Calculated properties

DFT (PBEsol) run on YNi4As2 (P42/mnm), (001) surface, 3.7 Å film finished: theoretical VBM–CBM gap = 0.0 eV
HSE12s run on Ca3Mg2In3 (Immm), (010)-oriented surface, 7.4 Å film finished: theoretical VBM–CBM gap = 0.0 eV
HSE06 hybrid DFT run on Mg2Zn3SSe4 (Cm), (010)-oriented surface, 6.0 Å film finished: theoretical VBM–CBM gap = 3.3 eV
DFT-LDA run on V2MoCr (Fm-3m), (110) surface, 6.3 Å film finished: theoretical VBM–CBM gap = 0.0 eV